Calculated properties

| crystal | system | method | final N_vac(As) | final N_vac(Ga) | final N_vac(In) | number of displaced atoms remaining (interstitial, off-site or antisite) | N_repl (same-species replacements) | final PKA displacement [angstrom] |
|---|---|---|---|---|---|---|---|---|
| ordered In₀.₅Ga₀.₅As | In recoil, ZB with CuAu ordering, 4 As nearest neighbours, 144-atom cell, 0 K, PKA direction ~3° off [111], 2° off the nearest-neighbour bond, straight-line miss distance 0.1 Å at the As atom 2.6 Å ahead, single run at 10.9 eV | r2SCAN molecular dynamics | 1 | 0.00 | 0.00 | 2 | 0.00 | 0.7 |